First-principles data

Within r2SCAN+rVV10, α-Pt2Si(101)/cubic CdF2(110) is found to have a shortest nearest-neighbor distance across the interface of 2.52 Å and a dipole-induced potential shift at the interface of 0.10 eV. Within r2SCAN+rVV10, tetragonal TaO2(100)/cubic HfO2(110) is found to have a shortest nearest-neighbor distance across the interface of 1.89 Å and a dipole-induced potential shift at the interface of 2.56 eV. Within r2SCAN+rVV10, hexagonal WN(10-10)/stannite Cu2CdGeTe4(001) is found to have a shortest nearest-neighbor distance across the interface of 1.96 Å and a dipole-induced potential shift at the interface of 0.26 eV. Within r2SCAN+rVV10, hexagonal V2AlC(0001)/cubic SiGe(110) is found to have a shortest nearest-neighbor distance across the interface of 2.35 Å and a dipole-induced potential shift at the interface of 0.06 eV. Within r2SCAN+rVV10, cubic HfRu(110)/orthorhombic Zn2SnO4(100) [spinel (110)] is found to have a shortest nearest-neighbor distance across the interface of 2.06 Å and a dipole-induced potential shift at the interface of 0.31 eV. Within r2SCAN+rVV10, cubic LuS(100)/tetragonal MgAs4(100) is found to have a shortest nearest-neighbor distance across the interface of 2.70 Å and a dipole-induced potential shift at the interface of -2.07 eV. Within r2SCAN+rVV10, R-3m Pt2Te3(0001) on Imm2 SrSi6N8(010) is found to have a shortest nearest-neighbor distance across the interface of 2.46 Å and a dipole-induced potential shift at the interface of -0.36 eV. Within r2SCAN+rVV10, I41md TaP(101) on Ia-3d Y3Al5O12(110) is found to have a shortest nearest-neighbor distance across the interface of 1.68 Å and a dipole-induced potential shift at the interface of 1.36 eV.